1. clean Ru(0001), surface Ru atom (bonded to 9 Ru, and to C of the adsorbate; 0.1 Å above the adsorbate-free surface's top heavy atom) beside the adsorbed product of the step Cu(acac)2 → Cu(acac)* + acac*, θ = 0.99 nm⁻²: r2SCAN+rVV10 (remark: the product may have lower forms) shortest Ru–Ru bond 2.61 Å, longest Ru–Ru bond length 2.74 Å, surface–adsorbate Ru–C bond length 2.28 Å